Calculated properties

Q: What does HISS + one-dimensional multiphonon theory with HSE06 coupling give for interstitial N in monoclinic HfO2 in P21/c (net spin 0 μB at charge +1 and 1 μB at charge 0, in a metastable form at charge 0) (remark: depends on the cell's size; the carrier changes its orbital on the way; from an extrapolated curve; near or past the s-wave limit, so it only shows fast capture; such values missed their lab check badly, and real capture can be far faster)?
A: The direct multiphonon electron capture cross-section at 300 K, charge state +1 is 3.2e-14 cm².

Q: What does DD-r²SCAN + one-dimensional multiphonon theory with HSE06 coupling give for interstitial B in 4H-SiC in P63mc (net spin 0 μB at charge +1 and 1 μB at charge 0, in a metastable form at charge +1) (remark: one charge is never the lowest (negative U); other routes probably dominate; such values missed their lab check badly, and real capture can be far faster)?
A: The direct multiphonon electron capture cross-section at 300 K, charge state +1 is 9.4e-19 cm² and the direct non-radiative multiphonon capture cross-section for holes at 300 K, defect initially in charge state 0 is 7.8e-23 cm².

Q: What does HSE06 + one-dimensional multiphonon theory give for a silicon monovacancy in zircon-type HfO4Si (total magnetic moment 1 μB for q = -1 and 2 μB for q = -2, metastable configuration at q = -2) (remark: one charge is never the lowest (negative U); a lower electronic state was found; the repulsion is overstated; such values missed their lab check badly, and real capture can be far faster)?
A: The direct multiphonon electron capture cross-section at 300 K, charge state -1 is 5.3e-19 cm², the direct multiphonon electron capture cross-section at 150 K, charge state -1 is 3.3e-20 cm², the direct multiphonon electron capture cross-section at 450 K, charge state -1 is 1.8e-18 cm², the direct multiphonon rate coefficient for electron capture at T = 300 K into the defect with initial charge q = -1 is 2.5e-12 cm³/s and the activation energy of the electron capture cross-section near 300 K, charge state -1 is 0.09 eV.

Q: What does r²SCAN + one-dimensional multiphonon theory with HSE06 coupling give for iridium at an interstitial site in beta-N4Si3 in #176 (total magnetic moment 1 μB for q = -2 and 0 μB for q = -3, metastable configuration at q = -2) (remark: one charge is never the lowest (negative U); the carrier changes its orbital on the way; from an extrapolated curve; other routes probably dominate; such values missed their lab check badly, and real capture can be far faster)?
A: The direct non-radiative multiphonon capture cross-section for holes at 300 K, defect initially in charge state -3 is 2.9e-22 cm².

Task: estimate the r²SCAN + one-dimensional multiphonon theory with HSE06 coupling result for a defect pair of lithium at an interstitial site and a monovacancy in Si (net spin moment: 2 μB for charge -1, 1 μB for charge -2) (remark: the spin is unsure; one charge would lose its carrier to a band; such values missed their lab check badly, and real capture can be far faster).
Answer: direct multiphonon electron capture cross-section at 300 K, charge state -1 4.8e-18 cm²

Task: estimate the DD-r²SCAN + one-dimensional multiphonon theory with HSE06 coupling result for a zinc monovacancy in monoclinic GaInO4Zn in #10 (cation-ordered structure, total magnetic moment 1 μB for q = +1 and 0 μB for q = 0) (remark: one charge is never the lowest (negative U); from an extrapolated curve; such values missed their lab check badly, and real capture can be far faster).
Answer: direct non-radiative multiphonon capture cross-section for holes at 300 K, defect initially in charge state 0 4.8e-15 cm²

Task: estimate the DD-r²SCAN + one-dimensional multiphonon theory with HSE06 coupling result for technetium substituting for gallium in GaP (net spin moment: 0 μB for charge 0, 1 μB for charge -1) (remark: from an extrapolated curve; other routes probably dominate; such values missed their lab check badly, and real capture can be far faster).
Answer: direct multiphonon electron capture cross-section at 300 K, charge state 0 2.9e-18 cm²

Q: What does HISS + one-dimensional multiphonon theory with HSE06 coupling give for phosphorus substituting for gallium in AsGa (net spin moment: 0 μB for charge +2, 1 μB for charge +1) (remark: other routes probably dominate; depends on where the coupling is taken; such values missed their lab check badly, and real capture can be far faster)?
A: The direct non-radiative multiphonon capture cross-section for holes at 300 K, defect initially in charge state +1 is 1.1e-24 cm².

Q: What does r²SCAN + one-dimensional multiphonon theory with HSE06 coupling give for ruthenium substituting for zirconium in monoclinic O2Zr in #14 (net spin moment: 3 μB for charge +1, 2 μB for charge 0) (remark: the host also self-traps holes; such values missed their lab check badly, and real capture can be far faster)?
A: The direct non-radiative multiphonon capture cross-section for holes at 300 K, defect initially in charge state 0 is 6.9e-18 cm².

Task: estimate the r²SCAN + one-dimensional multiphonon theory with HSE06 coupling result for silicon substituting for nitrogen in AlN (net spin moment: 2 μB for charge +3, 3 μB for charge +2) (remark: one charge is never the lowest (negative U); the spin is unsure; a lower electronic state was found; one vibration describes it poorly; other routes probably dominate; depends on where the coupling is taken; such values missed their lab check badly, and real capture can be far faster).
Answer: direct multiphonon electron capture cross-section at 300 K, charge state +3 3.5e-23 cm²

Task: estimate the HSE06 + one-dimensional multiphonon theory result for F on O's site in α-quartz SiO2 in P3221 (net spin 1 μB at charge 0 and 0 μB at charge -1, in a metastable form at charge -1) (remark: one charge is never the lowest (negative U); near or past the s-wave limit, so it only shows fast capture; such values missed their lab check badly, and real capture can be far faster).
Answer: direct multiphonon electron capture cross-section at 300 K, charge state 0 7.9e-14 cm², direct multiphonon electron capture cross-section at 150 K, charge state 0 1.1e-13 cm², direct multiphonon electron capture cross-section at 450 K, charge state 0 6.3e-14 cm², direct multiphonon rate coefficient for electron capture at T = 300 K into the defect with initial charge q = 0 1.3e-06 cm³/s and activation energy of the electron capture cross-section near 300 K, charge state 0 -0.01 eV

Q: What does r²SCAN + one-dimensional multiphonon theory with HSE06 coupling give for Pd on Al's site in alpha-Al2O3 in R-3c (net spin 2 μB at charge -1 and 1 μB at charge -2) (remark: from an extrapolated curve; such values missed their lab check badly, and real capture can be far faster)?
A: The direct multiphonon electron capture cross-section at 300 K, charge state -1 is 1.3e-18 cm².